DFT results

DFT (r2SCAN) run on MgZn3Se4 (P-43m), interstitial Pt, an ordered alloy (remark: the spin is unsure; a lower state may be missing) finished: unpaired electrons (charge +1) = 1, unpaired electrons (charge 0) = 0.0, local moment on the Pt atom (charge +1, in its PAW sphere) = 0.37 μB
r²SCAN+rVV10 run on 2H-molybdenum ditelluride, Ca at the Mo position (remark: the spin is unsure) finished: unpaired electrons (charge -2) = 2, local moment on the Ca atom (charge -2, in its PAW sphere) = 0.02 μB